{"formula": "polar orthorhombic (Pca21) Hf0.5Zr0.5O2 with Y on 3.12% of the cation sites and P on 3.12% of the cation sites", "case": "zero external stress, one Hf15Zr15YPO64 SQS supercell, one domain, index 1 for the long axis and 3 for the polar axis, pointing along P relative to fluorite", "xc": "PBEsol", "remark": "not checked against measurements", "stiffness tensor element c11 [GPa]": 336, "stiffness tensor element c22 [GPa]": 353, "stiffness tensor element c33 [GPa]": 349, "stiffness tensor element c23 [GPa]": 130, "stiffness tensor element c13 [GPa]": 113, "stiffness tensor element c12 [GPa]": 134}
{"formula": "polar orthorhombic (Pca21) HfO2 with Y on 3.12% of the cation sites and P on 3.12% of the cation sites", "case": "stress-free, one quasi-random Hf30YPO64 cell, single domain, axis 1 the long one and 3 along the polarization as counted from fluorite", "xc": "PBEsol", "remark": "not checked against measurements", "stiffness tensor element c11 [GPa]": 345, "stiffness tensor element c22 [GPa]": 361, "stiffness tensor element c33 [GPa]": 359, "stiffness tensor element c23 [GPa]": 131, "stiffness tensor element c13 [GPa]": 114, "stiffness tensor element c12 [GPa]": 135}
{"formula": "ZnO (wurtzite), Na content 16.7% and B content 16.7% of cation sites", "case": "zero stress, single Zn32Na8B8O48 SQS, monodomain state", "xc": "LDA", "remark": "not checked against measurements", "stiffness tensor element c11 [GPa]": 147, "stiffness tensor element c12 [GPa]": 82, "stiffness tensor element c13 [GPa]": 69, "stiffness tensor element c33 [GPa]": 144, "stiffness tensor element c44 [GPa]": 31}
{"formula": "ZnO (wurtzite), Ge content 2.08% of cation sites, compensating cation vacancies 2.08% of cation sites", "case": "zero stress, single Zn46GeO48 SQS, monodomain state", "xc": "r2SCAN+rVV10", "remark": "not checked against measurements", "stiffness tensor element c11 [GPa]": 196, "stiffness tensor element c12 [GPa]": 122, "stiffness tensor element c13 [GPa]": 108, "stiffness tensor element c33 [GPa]": 207, "stiffness tensor element c44 [GPa]": 35}